Simulation summary

r2SCAN run on Ag2ZnSnS4 (space group Pmn21) finished: energy of formation = -0.51 eV per atom
PET-MAD-S 1.6 (machine-learned potential) run on MoSeTe, 2D form finished: energy of formation = -0.49 eV per atom
PET-OMat-S (machine-learned potential) run on GeSc3SbS7 (space group P3m1) (remark: doubtful: it includes the strain energy of another functional's geometry) finished: energy of formation = -1.23 eV per atom
LDA run on B6N5Sb (space group P-62m) finished: energy of formation = -0.56 eV per atom
PBE run on HfS8VZr2 (space group P3m1) (remark: doubtful: it includes the strain energy of another functional's geometry) finished: energy of formation = -1.34 eV per atom
PBE run on C3NTi4 (space group Pm-3m) (remark: doubtful: it includes the strain energy of another functional's geometry) finished: energy of formation = -1.11 eV per atom
SevenNet-l3i5 (machine-learned potential) run on RuNi5Cu (space group P-6m2) finished: energy of formation = 0.07 eV per atom
PBE run on BiSbSe4 (space group Cmcm) finished: energy of formation = 0.01 eV per atom
PET-MAD-S 1.6 (machine-learned potential) run on CdMgSe2 (space group R-3m) finished: energy of formation = -1.05 eV per atom
PBE run on ErS (space group P63/mmc) finished: energy of formation = -2.06 eV per atom
SCAN run on BiNbSe4 (space group P-6m2) (remark: doubtful: it includes the strain energy of another functional's geometry) finished: energy of formation = -0.32 eV per atom
PBE run on Cr2CuK3O8 (space group P-3m1) (remark: doubtful: it includes the strain energy of another functional's geometry) finished: energy of formation = -1.78 eV per atom
r2SCAN run on Co4Ge3Ni4Si5 (space group Pm) finished: energy of formation = -0.35 eV per atom
PBE run on O8Si2WZr (space group Pm) finished: energy of formation = -2.47 eV per atom
LDA run on B4Cr4FeMn (space group P4/m) (remark: doubtful: it includes the strain energy of another functional's geometry) finished: energy of formation = -0.51 eV per atom
WC run on MnRu (space group Pm-3m) finished: energy of formation = 0.11 eV per atom
r2SCAN run on LaAlO3 (space group I4/mcm) (remark: doubtful: it includes the strain energy of another functional's geometry) finished: energy of formation = -3.69 eV per atom [expt.: La2Al2O6 (R-3c): formation enthalpy = -3588 kJ/mol (298 K)]
PBEsol run on Bi3Sr5 (space group P63/mcm) finished: energy of formation = -0.92 eV per atom
WC run on CMoN2Ti2 (space group P-3m1) (remark: doubtful: it includes the strain energy of another functional's geometry) finished: energy of formation = -1.37 eV per atom
MS2 run on Ge3N4 (space group I-43d) (remark: doubtful: it includes the strain energy of another functional's geometry) finished: energy of formation = -0.14 eV per atom [expt.: Ge3N4 (phase not stated): formation enthalpy = -15.1 kcal/mol (298 K)]
WC run on BaO6SrTi2 (space group P4/mmm) (remark: doubtful: it includes the strain energy of another functional's geometry) finished: energy of formation = -3.38 eV per atom
PBEsol run on Cd3Pb2S4Se (space group Imm2) finished: energy of formation = -0.46 eV per atom
PBEsol run on Ca2InSb (space group Amm2) finished: energy of formation = -0.71 eV per atom
PBE run on CdS4Zn3 (space group Pm) (remark: doubtful: it includes the strain energy of another functional's geometry) finished: energy of formation = -0.76 eV per atom
PBEsol run on AlAuPd6 (space group P4/mmm) finished: energy of formation = -0.35 eV per atom
PBE+D3 run on O4SiSn (space group P2) finished: energy of formation = -1.92 eV per atom
PBE run on C4RuSc3 (space group Immm) finished: energy of formation = -0.54 eV per atom
PBE run on Ni3Si6Ta2Zr (space group Immm) finished: energy of formation = -0.59 eV per atom
PBE run on Ba2O6TiZr (space group P4/mmm), relaxed from P4/mmm finished: energy of formation = -3.18 eV per atom
PET-OMat-S (machine-learned potential) run on chalcopyrite As2MgSn (space group I-42d) finished: energy of formation = -0.30 eV per atom
r²SCAN+rVV10 run on PbSe2Zn (space group P-6m2) finished: energy of formation = -0.48 eV per atom
r2SCAN run on PtPdGe2 (space group P21) (remark: doubtful: it includes the strain energy of another functional's geometry) finished: energy of formation = -0.26 eV per atom